Computed values

Crystal  Functional  Remark  Result
PtTeSe/MoxW1−xTe2 (x = 0.25) van der Waals heterostructure  r2SCAN+rVV10 with HSE06 band edges  -  conduction band offset of PtTeSe with respect to Mo0.25W0.75Te2 -0.659 eV
MoxW1−xSe2 (x = 0.75)/MoSSe van der Waals heterostructure  r2SCAN+rVV10 with HSE06 band edges  -  conduction band offset of Mo0.75W0.25Se2 with respect to MoSSe -0.0901 eV
tellurium dioxide/gallium selenide van der Waals heterostructure  r2SCAN+rVV10 with HSE06 band edges  -  conduction band offset of TeO2 with respect to GaSe 0.388 eV
tungsten diselenide/hafnium disulfide van der Waals heterostructure  r2SCAN+rVV10 with HSE06 band edges  -  conduction band offset of WSe2 with respect to HfS2 1.32 eV
In2Se3-tet/tin disulfide van der Waals heterostructure  r2SCAN+rVV10 with HSE06 band edges  -  conduction band offset of In2Se3-tet with respect to SnS2 0.914 eV
lead iodide/MoSi2N4 van der Waals heterostructure  r2SCAN+rVV10 with HSE06 band edges  -  conduction band offset of PbI2 with respect to MoSi2N4 -0.676 eV
SiH/ZrSSe van der Waals heterostructure  r2SCAN+rVV10 with HSE06 band edges  unreliable, as it has next to no gap  conduction band offset of SiH with respect to ZrSSe 2.30 eV